{"compound": "non-crystalline hafnium-oxygen (33.3 at.% Hf and 66.7 at.% O)", "system": "C substitutional on O", "method": "DFT-HSE06", "remark": "this method missed its lab check; a learned potential made the glass; only 2 of 6 sites gave a value", "trap level σ over sites (vertical transition 0 → -1, energies from Ev) [eV]": 1.66}